Computed values

crystal & space group & method & result \\
\hline
TiNbRu$_4$Al$_2$ & R$\bar{3}$m, rhombohedral & r2SCAN meta-GGA & calculated electronic band gap 0.0 eV \\
PdPtGeSi & Pmn21 & DFT (PBEsol) & mass per unit volume 10.84 g cm⁻³; average nearest-neighbor distance 2.450 Å; a-axis lattice constant 3.570 Å; b-axis length 5.700 Å; length of lattice vector c 6.058 Å; average distance between Pd and its 10 nearest neighbours 2.698 Å \\